ordered Ga₀.₅Al₀.₅BAs₂ (Cm, monoclinic); DFT-r2SCAN; average distance from the As site to its first coordination shell 2.137 Å